PBE+U gives the copper zinc oxide CuZnO₂ in R3̄m (at p = 12 GPa) a density of states within about 0.2 eV of the Fermi level of 0.487 states/eV per atom, a mean Fermi velocity of 2.433 10⁵ m/s, a spin polarisation near the Fermi level of -100 % and a largest spin moment on one atom of 0.560 μB. DFT (LDA) predicts that INbP in P6̄m2 has a density of states within about 0.2 eV of the Fermi level of 0.629 states/eV per atom. LDA (VWN) gives the Fe-Mo compound Fe₇Mo in Im3̄m a density of states within about 0.2 eV of the Fermi level of 0.736 states/eV per atom, a spin polarisation near the Fermi level of 9.30 % and a largest spin moment on one atom of 2.327 μB. PBE+D3(BJ) gives MoS₂Se₂Ta in P3m1 (at p = 1.5 GPa) a density of states within about 0.2 eV of the Fermi level of 0.437 states/eV per atom. DFT (LDA) predicts that the Ag-In compound AgIn₂ in I4/mmm (at p = 1.5 GPa) has a density of states within about 0.2 eV of the Fermi level of 0.383 states/eV per atom and a mean Fermi velocity of 12.15 10⁵ m/s. DFT (LDA) predicts that the tantalum niobium nitride TaNb₃N₄ in P6̄m2 has a density of states within about 0.2 eV of the Fermi level of 0.194 states/eV per atom. DFT-PBEsol predicts that the hafnium cobalt nickel silicide HfCoNiSi₂ in I4̄m2 (+3.6% shear deformation between [001] and [110]) has a density of states within about 0.2 eV of the Fermi level of 0.700 states/eV per atom, a spin polarisation near the Fermi level of 4.77 %, a largest spin moment on one atom of 0.258 μB, an energy relative to the unstrained cell of 5.771 meV/atom and a shear stress of 3.901 GPa. DFT-PBE gives the Ag-Cu-In compound AgCuIn in P3m1 (constrained to the NiCuIn lattice) a density of states within about 0.2 eV of the Fermi level of 0.219 states/eV per atom and a mean Fermi velocity of 12.77 10⁵ m/s.